First-principles data

amorphous gallium zinc oxide with an atomic Ga:Zn ratio of 5:1, Ga atom (with a share of the trapped electrons; neighbours O at 1.78, 1.96 and 2.01 Å; nearest metal Ga at 2.38 Å; 3.2 Å from the defect) at interstitial H (charge -1; as a hydroxyl; nearest metals Ga at 2.4 Å, Ga at 2.5 Å, Ga at 2.9 Å, Ga at 3.0 Å and Ga at 3.2 Å) | HSE06 on r2SCAN geometries (remark: such values missed their lab check; a learned potential made the glass; metals trap two of the electrons; includes a lasting rearrangement of the glass) | quadrupole coupling C_Q of ⁷¹Ga -42.9 MHz | field-gradient asymmetry η 0.30
amorphous gallium zinc oxide with an atomic Ga:Zn ratio of 2:1, Ga atom (bonded to 4 O; 3.49 Å from the defect) at an O vacancy holding one H (charge +1; as H on metal; the missing O was bonded to 3 Ga; nearest metals Ga at 1.8 Å, Ga at 1.9 Å, Ga at 2.8 Å, Ga at 3.5 Å and Ga at 3.7 Å) | HSE06 on r2SCAN geometries (remark: such values missed their lab check; a learned potential made the glass; includes a lasting rearrangement of the glass) | quadrupole coupling C_Q of ⁷¹Ga -24.5 MHz